Simulation summary

We ran LC-ωPBE-D3(BJ)/SMD//B3LYP-D4 on the aqueous cleavage of the Si-O bond of Si(OH)3-OAs(OH)2 (a cluster model of arsenic-doped oxide) by water (helped by H3PO4) (extra explicit waters: 3, etchant: 1 M, mechanism: associative) (remark: this method missed its lab check) and found that its Gibbs energy barrier at 25 °C (largest rise from the reactants or any minimum reached first) is 71.5 kJ/mol and its log10 of the Eyring rate per bond in s⁻¹ (25 °C, 1 mol/L of etchant) is 0.3.
When the aqueous etch step in which acid hydrolysis with H3O⁺ breaks the Si-N bond of Si(NH2)2-NH in silicon nitride modeled as the ring cluster Si(NH2)2NH(SiH2NH) (+3 explicit H2O, 1 M etchant, associative route, 2nd alternative to the lowest route found) is calculated with LC-ωPBE-D3(BJ)/SMD//B3LYP-D4 (remark: this method missed its lab check; a structure keeps a stray imaginary mode; ωB97M-V's Si-N barriers are far below those from measured etch rates), the Gibbs energy barrier at 25 °C (largest rise from the reactants or any minimum reached first) is 17.7 kJ/mol.